Calculated properties

crystal  symmetry  theory  result  measured
Ag1 F6 Pb2 Tl1  P3m1, trigonal  r2SCAN  crystal density 7.89 g cm⁻³; ΔE vs. competing phases 56 meV per atom; cohesive energy Ec 3.69 eV atom⁻¹  -
Li1 Ni1 Si2  Cmcm, orthorhombic  r2SCAN  crystal density 3.96 g cm⁻³; cohesive energy Ec 4.29 eV atom⁻¹; density of states at the Fermi energy 0.21 per eV per atom  -
Ba2 Co1 K1 O5  I4/mcm, tetragonal  r2SCAN+U  crystal density 4.82 g cm⁻³; ΔE vs. competing phases 108 meV per atom; density of states at the Fermi energy 0.90 per eV per atom  -
Cu3 Ga1 Li6  P-6m2, hexagonal  PBE  crystal density 3.20 g cm⁻³; ΔE vs. competing phases 130 meV per atom; cohesive energy Ec 2.28 eV atom⁻¹; density of states at the Fermi energy 0.32 per eV per atom  -
Br1 Mo1 S1  F-43m, cubic  r2SCAN+D4  crystal density 5.57 g cm⁻³; ΔE vs. competing phases -40 meV per atom  -
P1 Ru1 Ti1  P-62m, hexagonal  r2SCAN  crystal density 7.29 g cm⁻³; ΔE vs. competing phases 12 meV per atom; cohesive energy Ec 5.89 eV atom⁻¹; density of states at the Fermi energy 0.90 per eV per atom  -
iron(II) chloride  C2/m, monoclinic  r2SCAN+U+rVV10  crystal density 3.25 g cm⁻³; ΔE vs. competing phases -264 meV per atom  FeCl2 (hexagonal, R-3m): density = 3.16 g/cm³ (298 K)
Sb1 Ti3  P63/mmc, hexagonal  r2SCAN  crystal density 6.23 g cm⁻³; ΔE vs. competing phases 54 meV per atom; cohesive energy Ec 4.54 eV atom⁻¹; density of states at the Fermi energy 1.03 per eV per atom  -